DFT results

r2SCAN+rVV10 gives LuCuIn [P-62m, hexagonal] a formation energy of -0.5 eV per atom.